formula, symmetry, method, result
C₁₂H₃₆Cl₃CrO₆S₆, R3̄, r²SCAN+rVV10, ⟨q_Bader⟩(Cr) 1.92 e; ⟨q_Bader⟩(H) 0.11 e; ⟨q_Bader⟩(C) -0.23 e; ⟨q_Bader⟩(O) -1.29 e; ⟨q_Bader⟩(S) 1.20 e; ⟨q_Bader⟩(Cl) -0.81 e
As₄Rh₆Sc, P6̄m2, r2SCAN, ⟨q_Bader⟩(Sc) 1.68 e; ⟨q_Bader⟩(Rh) -0.24 e; ⟨q_Bader⟩(As) -0.06 e
Ag₂F₆Zn, P2₁/c, r2SCAN, ⟨q_Bader⟩(Ag) 1.28 e; ⟨q_Bader⟩(Zn) 1.51 e; ⟨q_Bader⟩(F) -0.68 e
HfRh₂Y, P4/mmm, r2SCAN, ⟨q_Bader⟩(Y) 1.62 e; ⟨q_Bader⟩(Hf) 1.57 e; ⟨q_Bader⟩(Rh) -1.60 e
Cs2RbCo(CN)6, P21/c, r2SCAN, ⟨q_Bader⟩(Cs) 0.91 e; ⟨q_Bader⟩(Rb) 0.90 e; ⟨q_Bader⟩(Co) 1.01 e; ⟨q_Bader⟩(C) 0.86 e; ⟨q_Bader⟩(N) -1.48 e
TlGeTaS5, P-1, r2SCAN, ⟨q_Bader⟩(Tl) 0.72 e; ⟨q_Bader⟩(Ge) 1.42 e; ⟨q_Bader⟩(Ta) 2.21 e; ⟨q_Bader⟩(S) -0.87 e
Na3BiO4, P2/c, r2SCAN, ⟨q_Bader⟩(Na) 0.87 e; ⟨q_Bader⟩(Bi) 2.48 e; ⟨q_Bader⟩(O) -1.27 e
Bi₃InRh₄Sr₂, P4̄m2, r2SCAN, ⟨q_Bader⟩(Sr) 1.42 e; ⟨q_Bader⟩(Rh) -0.78 e; ⟨q_Bader⟩(In) 0.34 e; ⟨q_Bader⟩(Bi) -0.01 e
PtRh3Se8, C2/m, r²SCAN+rVV10, ⟨q_Bader⟩(Pt) 0.14 e; ⟨q_Bader⟩(Rh) 0.31 e; ⟨q_Bader⟩(Se) -0.13 e
FrGa₉K₂, I4̄m2, r2SCAN, ⟨q_Bader⟩(Fr) 0.62 e; ⟨q_Bader⟩(K) 0.78 e; ⟨q_Bader⟩(Ga) -0.24 e
Sr3ZnAl, Cmcm, r²SCAN+rVV10, ⟨q_Bader⟩(Sr) 1.10 e; ⟨q_Bader⟩(Zn) -1.43 e; ⟨q_Bader⟩(Al) -1.88 e
CuY, Cmcm, r2SCAN, ⟨q_Bader⟩(Y) 1.49 e; ⟨q_Bader⟩(Cu) -1.49 e
Ca₃GaMg, Pm3̄m, r2SCAN, ⟨q_Bader⟩(Ca) 1.19 e; ⟨q_Bader⟩(Mg) -1.24 e; ⟨q_Bader⟩(Ga) -2.34 e
F₈Hg₂Sn, C2/m, r2SCAN, ⟨q_Bader⟩(Hg) 1.42 e; ⟨q_Bader⟩(Sn) 2.85 e; ⟨q_Bader⟩(F) -0.71 e
CrNi₂Se₆, C2/m, r²SCAN+rVV10, ⟨q_Bader⟩(Ni) 0.49 e; ⟨q_Bader⟩(Cr) 1.21 e; ⟨q_Bader⟩(Se) -0.37 e
HfNiP, Pnma, r2SCAN, ⟨q_Bader⟩(Hf) 1.59 e; ⟨q_Bader⟩(Ni) -0.25 e; ⟨q_Bader⟩(P) -1.34 e